Crystal & Symmetry & Case & Method & Remark & WF [eV] \\
\hline
Co$_{4}$P$_{2}$Zr & P4$_{2}$/mnm, tetragonal & (001)-oriented surface, 8.7 Å film & DFT-r2SCAN & doubtful & 4.32 \\